Calculated properties

According to HSE06+D3(BJ), Pt₂NiPdS₈ in P1̄ has a formation energy of -0.4 eV per atom.
According to HSE, neutral Cd on the Pb site (Cd_Pb) (site 6 of 6) in ordered Pb₃CdSe₀.₅Te₃.₅ in Pm (32 atoms per supercell) has a calculated widest gap near the Fermi level of 0.955 eV and a calculated gap between filled and empty levels of 0.955 eV.
At the r2SCAN+D3(BJ) level, a Br substitutional on O (Br_O) in AgNCO in P2₁/m (1 of 8 replaced) shows a lattice constant a of 3.604 Å, a lattice constant b of 5.883 Å, a lattice constant c of 5.699 Å, a mean distance from the doped site to its nearest neighbour of 2.692 Å and a change in volume per atom of 3.338 %.
At the LDA level, Ag2SnTiS4 in Pmn21 (remark: doubtful: it includes the strain energy of another functional's geometry) shows a formation energy of -0.6 eV per atom.
According to GGA-PBEsol, LiN₃(112̄0) surface in R3̄m (film 8.1 angstroms in thickness) has a calculated band gap of 3.5 eV.
At the HSE level, a Nb substitutional on vanadium (Nb_V) in VGa₂O₄ in Imma (1 of 4 replaced) shows a density of states within about 0.4 eV of the Fermi level of 0.045 states/eV per atom, a spin polarisation near the Fermi level of -60.52 %, a net spin moment of the cell of 0.276 μB and a largest spin moment on one atom of 2.332 μB.
According to r2SCAN+rVV10, Y6LuGaO in F-43m has a density of states within about 0.4 eV of the Fermi level of 0.845 states/eV per atom.
According to r²SCAN, Au3Sn2Bi2 in C2/m has a density of states within about 0.4 eV of the Fermi level of 0.375 states/eV per atom.
At the r²SCAN level, La₂H₅ in I4₁/amd shows a calculated band gap of 0.0 eV.
At the HSE level, MoCoRhCu in I4̄m2 shows a density of states within about 0.4 eV of the Fermi level of 0.424 states/eV per atom, a shear modulus (Hill average) of 103.3 GPa, a Young's modulus (Hill average) of 273.8 GPa, an energy of mixing from MoRh2Cu and MoCo2Cu in the I4/mmm structure of 13.38 meV/atom, a Poisson's ratio (Hill average) of 0.325 and a longitudinal speed of sound in a polycrystal of 6.120 km/s.
At the GGA-PBEsol level, MnCo₃Ga₄(110) surface in P4/mmm (film 3.9 angstroms in thickness) shows a work function of 4.7 eV.
At the HSE level, an As substitutional on S (As_S) in ordered AgAlS₀.₅Te₁.₅ in C2 (1 of 4 replaced) shows a calculated widest gap near the Fermi level of 1.304 eV, a net spin moment of the cell of 1 μB and a largest spin moment on one atom of 0.288 μB.
According to HSE12s, a Cu substitutional on Pd (Cu_Pd) (site 3 of 5) in MnPd₁₄Au in P4/mmm (1 of 28 replaced) has a density of states within about 0.4 eV of the Fermi level of 0.419 states/eV per atom, a spin polarisation near the Fermi level of -59.05 % and a largest spin moment on one atom of 4.572 μB.
At the r²SCAN level, neutral In on the Pd site (In_Pd) (site 1 of 2) in Pd₃Au₁₂In in P4/mmm (32 atoms per supercell, pure elements as reference) shows a formation energy of -0.1 eV.
According to rVV10, HMnCl₃ in P1̄ (remark: not the ground state) has a bulk modulus of 18 GPa.
According to r2SCAN+SOC, Zr₆MoAg(100) surface in C2/m (film 7.0 angstroms in thickness) has a density of states within about 0.2 eV of the Fermi level of 1.077 states/eV per atom.